DFT results

PBEsol predicts that Cd1 Li1 Pt1 V1 (F-43m) (remark: doubtful: the gap is so narrow that the bands may be inverted) has an orientationally averaged effective hole mass (harmonic average) of 0.218 m_e.

r2SCAN predicts that In5 La1 Mn1 (P4/mmm) (+0.5% biaxial strain in the (100) plane) has a DOS near E_F (about ±0.2 eV) of 0.523 states/eV per atom, a DOS spin polarization near E_F of -10.29 % and a maximum site-projected spin moment of 3.764 Bohr magnetons.

TM predicts that Ge1 Mg1 Se2 (Cmc2₁) (remark: doubtful: the gap is so narrow that the bands may be inverted) has an orientationally averaged effective hole mass (harmonic average) of 0.494 m_e.

SevenNet-l3i5 (machine-learned potential) predicts that Nb3 Ta5 (P4/mmm) has a formation energy per atom of -0.01 eV per atom.

r2SCAN gives Y2C3N6 (C2/m) (-1% uniaxial strain along [010]) an average volume per atom of 12.7 Å^3/atom.

LDA (VWN) gives Hg2ZnTe3 (P-3m1) a theoretical E_gap of 0.00 eV.

rVV10 gives Mo4Te5S3 (Cm) a theoretical E_gap of 0.54 eV.

HSE12s predicts that Cd6Cu (R-3) has a DOS near E_F (about ±0.2 eV) of 0.302 states/eV per atom.

r2SCAN predicts that Al1 Co7 (Fm-3m) (-0.8% biaxial strain in the (001) plane) has a total magnetic moment per atom of 1.45 μ_B/atom.

SevenNet-l3i5 (machine-learned potential) gives Sr6SiGeO2 (P4/mmm) a formation energy per atom of -1.36 eV per atom.

HSE06 predicts that Ga2 Ge1 O5 (Pnnm) has a theoretical E_gap of 4.41 eV.

rev-vdW-DF2 predicts that Pt2 Se6 Sn1 (C2/m) (+1% uniaxial strain along [010], other dimensions held) has an orientationally averaged effective hole mass (harmonic average) of 0.346 m_e, an energy difference ΔE with respect to the unstrained lattice of 0.892 meV/atom and a uniaxial stress σ (positive in tension) of 1.267 GPa.

r2SCAN predicts that Mo1 S6 Sr3 (P2₁/c) has a d_avg (S site to first-shell neighbours) of 2.403 angstrom.

MACE-MPA-0 (machine-learned potential) predicts that La1 Rh1 Si2 (Cmcm) has a lowest zone-centre optic mode frequency (negative when imaginary) of 54.44 cm^-1.

rev-vdW-DF2 gives MnFe (P-6m2) (P-6m2 order with 64% unlike pairs) a DOS near E_F (about ±0.2 eV) of 1.149 states/eV per atom, a DOS spin polarization near E_F of -22.43 % and a maximum site-projected spin moment of 3.457 Bohr magnetons.

HSE06 predicts that Co2 Ni1 Si2 (R3m) has a formation energy per atom of -0.21 eV per atom.

HSEsol predicts that Al5 Cu3 Ni1 Rh1 (P4mm) has an average volume per atom of 12.6 Å^3/atom.

r2SCAN+D3(BJ) predicts that C₄H₂₀B₄Br₂N₂O₆ (P-1) (at 3 GPa) has an average volume per atom of 8.2 Å^3/atom.

PET-OMAD-S (machine-learned potential) gives Cd2GeSe4 (Aem2) a transverse wave speed c_T in a polycrystalline solid of 1.668 km/s and a Debye characteristic temperature from elastic data of 187.5 K.

r2SCAN+SOC gives Ba1 Cr1 S2 (P4/nmm) (-3% biaxial strain in the (001) plane) a DOS near E_F (about ±0.2 eV) of 0.107 states/eV per atom, a maximum site-projected spin moment of 3.589 Bohr magnetons and a magnitude of the largest atomic orbital magnetic moment of 0.018 Bohr magnetons.

PBEsol predicts that Mn2Fe5Zn (I4/mmm) (remark: doubtful) has a C13 of 146.3 GPa, a C33 of 245.3 GPa, a C44 of 151.6 GPa, a maximum site-projected spin moment of 2.355 Bohr magnetons, a Poisson's ratio ν_H in the Hill approximation of 0.267 and a longitudinal wave speed c_L in a polycrystal of 6.168 km/s.

MACE-MPA-0 (machine-learned potential) predicts that Al1 Co3 Cu2 (Amm2) has a Voigt–Reuss–Hill shear modulus of 69.03 GPa, an aggregate Young's modulus Y (VRH) of 178.5 GPa, a Poisson's ratio ν_H in the Hill approximation of 0.293, a longitudinal wave speed c_L in a polycrystal of 5.471 km/s, a transverse wave speed c_T in a polycrystalline solid of 2.959 km/s and a Debye characteristic temperature from elastic data of 434.1 K.

r2SCAN predicts that Al1 B2 Ga2 P5 (R3m) (R3m order with 29% unlike pairs) has a formation energy per atom of -0.29 eV per atom.

PET-MAD-S 1.6 (machine-learned potential) predicts that O1 Zr3 (P6₃22) (+3% biaxial strain in the (11-20) plane) has an energy difference ΔE with respect to the unstrained lattice of 19.94 meV/atom and a mean biaxial stress (tension positive) of 5.422 GPa.